Computed values

Within a collision-limit estimate on PBE0-D3(BJ) with Lindemann falloff, the gas-phase reaction CH2CNCCH → CH2CN + CHC (remark: not checked against measurements) is found to have a log10 of an upper bound on the rate constant in s⁻¹ at 300 °C, in 100 Pa of N2 of -16.2.